Simulation summary

| Compound | Symmetry | Case | Functional | Remark | Result |
|---|---|---|---|---|---|
| dissociative ionization of gaseous SiOFBr into SiOF + Br⁺ + 2 e⁻ by electron impact | - | - | r²SCAN-D4//ωB97X-D3(BJ) | not checked against measurements | 0 K thermochemical threshold energy 15.45 eV |
| atomic O adsorbed on α-cristobalite SiO2(101) with 4.9 Si-CH3 per nm² | - | coverage 0.61 per nm², reacted: CH3O (with CH3 from the surface, on Si) | ωB97M-V//r²SCAN+rVV10 | not checked against measurements; other products may be lower | reactive adsorption energy from the gas (negative if exothermic) -5.35 eV |
| amorphous Al₂O₃ with 7.2 OH/nm² | - | reaction HCOOH → CHO2* + H*, 1.11 nm² supercell, gas pressure 10 Pa | transition-state theory on optB88-vdW//r²SCAN+rVV10 | r2SCAN+rVV10 missed its lab check on sticking probabilities; includes a surface proton's move; no saddle was found; one patch of a glass that a learned potential made; the product can fall back, so it assumes a further step that takes 1 s; the slab has a lower form | log10(r_net / s⁻¹) per site at 150 °C, competing reactions neglected 2.0; log10(r_net / s⁻¹) per site at 250 °C, competing reactions neglected -1.0; log10(r_net / s⁻¹) per site at 350 °C, competing reactions neglected -3.0; log10(r_net / s⁻¹) per site at 450 °C, competing reactions neglected -4.5 |
| amorphous indium gallium zinc oxide with an atomic ratio of In:Ga:Zn = 1:3:2 | - | O atom (bonded to 1 In and 2 Ga at 1.87 to 2.20 Å), quenched structure 1, no defects | LAK on r²SCAN geometries | such values missed their lab check; a learned potential made the glass | ¹⁷O quadrupole coupling constant (C_Q) 4.63 MHz |
| zinc-blende Ge₀.₅Si₀.₅ | F-43m | vanadium substituting for silicon, modeled as ordered, net defect charge -1 e, N↑ − N↓ = 2 | HSE06 (partly with r²SCAN force constants) + T-matrix | not checked against measurements; leaves out scattering by the defect's spin or reorientation; from a small supercell, whose images affect the defect strongly; the real, disordered material conducts heat much less well | resonance frequency for phonon scattering 2.3 THz |
| atomic Cl adsorbed on Ir(111), with a quarter layer of O in fcc hollows (2×2) | - | θ = 0.98 nm⁻² | vdW-DF2 | not checked against measurements | energy of adsorption, negative when adsorption is favorable -2.56 eV; adsorption energy relative to ½ Cl₂ -1.43 eV |
| an adlayer of atomic F on Si-terminated NiSi2(111) | - | 1.15 nm² cell | rev-vdW-DF2 | not checked against measurements; the surface itself rearranges; may be far too high, as forms that rebuild the surface were set aside | E_f per adsorbate at 10.4 nm⁻² (average, referenced to F₂(g)) -3.90 eV; E_f per adsorbate at 13.0 nm⁻² (average, referenced to F₂(g)) -3.85 eV; E_f per adsorbate at 16.5 nm⁻² (average, referenced to F₂(g)) -3.79 eV; E_f per adsorbate at 17.4 nm⁻² (average, referenced to F₂(g)) -3.76 eV; E_f per adsorbate at 18.2 nm⁻² (average, referenced to F₂(g)) -3.76 eV |
| H2S adsorbed on a free monolayer of MoSe2 | - | coverage 0.66 per nm², intact | r²SCAN+rVV10 | not checked against measurements | energy of adsorption, negative when adsorption is favorable -0.16 eV |